DFT results

formula  system  method  remark  result
InP (111)A (clean, 2x2 reconstruction)  reaction P2(g) → P2* (adsorption of a growth species), 1.80 nm² cell  rev-vdW-DF2//r2SCAN+rVV10  not checked against measurements  adsorption energy (negative if bound) -0.94 eV
clean (110) surface of InSb  reaction InCH3(g) → InCH3* (adsorption of a growth species), 1.80 nm² cell  ωB97M-V//r2SCAN+rVV10  not checked against measurements  adsorption energy (negative if bound) -1.40 eV
H-covered AlN(0001)  reaction AlCH3(g) → AlCH3* (adsorption of a growth species), H on three top atoms in four, 1.00 nm² cell  rev-vdW-DF2//r2SCAN+rVV10  not checked against measurements  adsorption energy (negative if bound) -2.98 eV
atomic H on the TiN(100) surface  1.4 H atoms/nm², most stable site  r2SCAN+rVV10 on rescaled rev-vdW-DF2 geometries  the same calculation in rev-vdW-DF2 missed its lab check on pure metals; run without spin, though it may be magnetic  adsorption energy (H taken from gaseous ½ H2, negative if exothermic) 0.14 eV